## Co transport along the Σ11 (332)/[1-10] symmetric tilt grain boundary in face-centred cubic Cu
RPBE results
remark: the same calculation in r2SCAN missed its lab check
activation energy for migration of the Co–vacancy pair on Cu sites along [1-10]: 0.71 eV
activation energy for migration of the Co–vacancy pair on Cu sites along [11-3]: 0.82 eV
diffusion barrier of the Co interstitial or interstitialcy along [1-10]: 0.40 eV
diffusion barrier of the Co interstitial or interstitialcy along [11-3]: 1.11 eV